Computed values

At the r²SCAN level, an O atom (bonded to 1 In and 3 Zn at 1.90 to 2.18 Å) in am-InGaZnO₄ (quenched, defect-free, sample ID 8) (remark: such values missed their lab check; a learned potential made the glass) shows a ¹⁷O quadrupole coupling constant (C_Q) of 0.58 MHz and a quadrupolar asymmetry parameter ηQ of 0.07.